[r2SCAN] Ba3AlSb3 (Cmce): net magnetic moment = 0.00 μB/atom
[r2SCAN] HfTbON (R3m) (remark: 4f moments left out): net magnetic moment = 0.00 μB/atom
[r2SCAN+rVV10] Cd5Se4S (Cmc2_1): net magnetic moment = 0.00 μB/atom
[r2SCAN] Ni2Ca3O7 (Cmc2_1): net magnetic moment = 0.00 μB/atom
[r2SCAN+rVV10] BeRb4P2 (R-3m): net magnetic moment = 0.00 μB/atom
[HSE06] InYN2 (Pna2_1): net magnetic moment = 0.00 μB/atom
[r2SCAN+U] Al7GaCu4O16 (P2/m): net magnetic moment = 0.00 μB/atom
[r2SCAN] ZnErGe (P6_3/mmc) (remark: 4f moments left out): net magnetic moment = 0.00 μB/atom
[r2SCAN] Y7Ta3O18 (P-1): net magnetic moment = 0.00 μB/atom
[r2SCAN] Sr6P3N (P2_1/c): net magnetic moment = 0.00 μB/atom
[HSEsol] KRbTe2 (Pmc2_1): net magnetic moment = 0.00 μB/atom
[HSE06] indium orthotantalate (C2/m): net magnetic moment = 0.00 μB/atom
[r2SCAN] Mn12Sm2P7 (P-6) (remark: 4f moments left out): net magnetic moment = 0.00 μB/atom
[r2SCAN+U] double perovskite WZnCa2O6: net magnetic moment = 0.00 μB/atom
[r2SCAN] molybdenum(III) fluoride (R-3c): net magnetic moment = 0.00 μB/atom
[r2SCAN+rVV10] NaTlS2O8 (C2/m): net magnetic moment = 0.00 μB/atom
[r2SCAN] VAl20Y11O48 (F222) (remark: the magnetic order is undecided): net magnetic moment = 0.03 μB/atom
[r2SCAN] Nb7TiZr8C16 (P-1): net magnetic moment = 0.00 μB/atom
[r2SCAN] Mn2TcC (Pnma): net magnetic moment = 0.00 μB/atom
[r2SCAN] SnCd2Y (P4/mmm): net magnetic moment = 0.00 μB/atom
[r2SCAN+rVV10] BaV2O6 (C222): net magnetic moment = 0.00 μB/atom
[r2SCAN] ScHf4N5 (Immm): net magnetic moment = 0.00 μB/atom
[r2SCAN+U] MnNi3Mg3O8 (C2/m): net magnetic moment = 0.07 μB/atom
[r2SCAN] HgBaO2 (R-3m): net magnetic moment = 0.00 μB/atom